Simulation summary

r²SCAN gives rock-salt ThGe a calculated band gap with spin-orbit coupling of 0.00 eV.

r²SCAN predicts that HfTi3N in Pmn21 has a calculated band gap with spin-orbit coupling of 0.00 eV.